[LAK on r2SCAN geometries] amorphous InGaZnO4, O atom (neighbours Ga at 1.90 Å (which has 4 O), Ga at 2.06 Å (5 O), In at 2.32 Å (5 O), In at 2.32 Å (5 O); 2.76 Å from the defect) at an O vacancy holding one H (charge +1; as H on metal; the missing O was bonded to 3 In and 1 Zn; nearest metals Zn at 1.8 Å, In at 2.1 Å, In at 2.4 Å, In at 2.5 Å and Ga at 3.6 Å) (remark: such values missed their lab check; a learned potential made the glass): C_Q(¹⁷O) = 2.42 MHz, EFG asymmetry parameter η = 0.47
[r²SCAN] amorphous indium-gallium oxide (1:1 In:Ga), O atom (bonded to 2 In and 1 Ga at 1.95 to 2.07 Å), defect-free, quenched sample 1 (remark: such values missed their lab check; a learned potential made the glass): C_Q(¹⁷O) = 5.62 MHz, EFG asymmetry parameter η = 0.30
[HSE06 on r2SCAN geometries] amorphous multicomponent oxide with In, Ga and Zn cations in a mole ratio of 3:1:2, O atom (bonded to 3 In and 1 Zn; 2.76 Å from the defect) at interstitial H (charge -1; as H on metal; nearest metals In at 1.8 Å, In at 2.1 Å, Zn at 2.6 Å, Ga at 3.1 Å and In at 3.2 Å) (remark: such values missed their lab check; a learned potential made the glass; usually not the lowest form at this charge; the sign means little, as η is near 1): C_Q(¹⁷O) = -1.58 MHz
[HSE06 on r2SCAN geometries] amorphous multicomponent oxide with In, Ga and Zn cations in a mole ratio of 4:2:3, O atom (bonded to 2 In and 1 Ga; to 3 In and 1 Ga without the defect; 2.46 Å from the defect) at an O vacancy (charge +2; the missing O was bonded to 4 In; nearest metals In at 2.3 Å, In at 2.3 Å, In at 2.6 Å, In at 2.6 Å and In at 3.3 Å) (remark: such values missed their lab check; a learned potential made the glass; the sign means little, as η is near 1): C_Q(¹⁷O) = 4.41 MHz
[LAK on r2SCAN geometries] amorphous In-Ga-Zn oxide (In:Ga:Zn = 1:3:2), O atom (bonded to 1 In, 1 Ga and 1 Zn at 1.83 to 2.06 Å), defect-free, quenched sample 3 (remark: such values missed their lab check; a learned potential made the glass): C_Q(¹⁷O) = 4.39 MHz
[r²SCAN] amorphous In-Ga-Zn oxide (In:Ga:Zn = 3:2:1), O atom (bonded to 2 In and 1 Ga; to 3 In and 1 Ga without the defect; 2.27 Å from the defect) at an O vacancy (charge +2; the missing O was bonded to 2 In and 2 Ga; nearest metals In at 2.2 Å, Ga at 2.2 Å, Ga at 2.3 Å, In at 2.4 Å and In at 3.0 Å) (remark: such values missed their lab check; a learned potential made the glass; includes a lasting rearrangement of the glass): C_Q(¹⁷O) = 3.99 MHz, EFG asymmetry parameter η = 0.55
[LAK on r2SCAN geometries] amorphous multicomponent oxide with In, Ga and Zn cations in a mole ratio of 5:1:3, O atom (bonded to 2 In and 2 Zn at 1.89 to 2.32 Å), defect-free, quenched sample 3 (remark: such values missed their lab check; a learned potential made the glass): C_Q(¹⁷O) = 0.48 MHz
[LAK on r2SCAN geometries] amorphous multicomponent oxide with In, Ga and Zn cations in a mole ratio of 1:1:4, O atom (bonded to 2 Ga and 2 Zn; 3.32 Å from the defect) at an O vacancy (charge 0; the missing O was bonded to 1 In, 1 Ga and 2 Zn; nearest metals Ga at 1.6 Å, Zn at 1.7 Å, In at 2.4 Å, Zn at 2.6 Å and Zn at 3.3 Å) (remark: such values missed their lab check; a learned potential made the glass): C_Q(¹⁷O) = 4.13 MHz